Calculated properties

1. Y4TiSb5 (I4/m): r2SCAN density of states N(E) averaged over approximately E_F ± 0.2 eV 0.469 states/eV per atom
2. Pb2Hg2SnSe5 (R3m): PBEsol ΔE_f -0.33 eV per atom
3. PdCo2Fe4Mn (I4/mmm): MACE-MPA-0 (machine-learned potential) volume per atom 12.3 Å³ per atom
4. CdHgSeTe (R3m), on the lattice of HgMgSeTe: r2SCAN nearest-neighbor distance averaged over all atoms 2.681 Å, average nearest-neighbor distance at the 4-coordinate Cd site 2.737 Å